P substituted for Si at the coincidence interface of tetragonal WSi2(110) and the Si-terminated 3C-SiC(111) surface, on the most open Si position, 1 solute per 0.71 nm², 4:9 surface-cell ratio, 0.2° in-plane rotation, SiC under -1.7% and -2.5% strain; r2SCAN (remark: not checked against measurements; an idealized interface, with no sites tried inside the SiC); segregation energy relative to a substitutional site in bulk WSi2 (negative = favorable segregation) -1.16 eV
Al substituting for Si at the (211) twin boundary in C11b WSi2, substituting for Si 2.0 Å from the boundary plane, one solute atom per 0.85 nm²; r2SCAN (remark: not checked against measurements); segregation energy relative to a substitutional site in bulk WSi2 (negative = favorable segregation) 0.10 eV